r2SCAN gives O_i at the asymmetric 86° GB (8 -9 1 5)/(4 -3 -1 -15), hcp Ru (MLFF-screened site, rank 1 out of 143 counting from the most stable, areal solute concentration 0.97 atoms/nm²) a nearest-neighbor O-Ru distance (shortest) of 1.97 Å, a Bader-analysis charge state of the oxygen solute (negative = electrons gained) of -1.00 e and a Voronoi volume of the O solute of 11.6 Å^3.